DFT results

amorphous InGaZnO4 of low density (4.75 g/cm³), O atom (bonded to 1 In and 2 Zn; 3.60 Å from the defect) at an O vacancy holding one H (charge +1; as H on metal; the missing O was bonded to 2 In and 1 Ga; nearest metals Ga at 1.7 Å, In at 2.1 Å, Zn at 3.3 Å, In at 3.4 Å and In at 3.6 Å) by r2SCAN (remark: not checked against measurements; a learned potential made the glass; includes a lasting rearrangement of the glass; without the cell's charged background, about 0.2 eV higher per unit of positive charge; with the core hole its sign may differ) → initial-state O 1s core-level binding energy shift relative to the O average in the defect-free film -0.67 eV, initial-state chemical shift of the O 1s XPS binding energy from the same atom's defect-free value -0.08 eV